Computed values

Formula; Space group; Functional; ΔHf [eV atom⁻¹]
half-Heusler TiPdSn; -; GGA-PBEsol; -0.6
ZrPbO4; I41md, No. 109; HSE06; -2.1
Nb4CN; P-3m1, No. 164; r²SCAN; -0.8
ordered CdSi0.5Ge0.5P0.5Sb0.5As; P1, No. 1; GGA-PBEsol; 0.0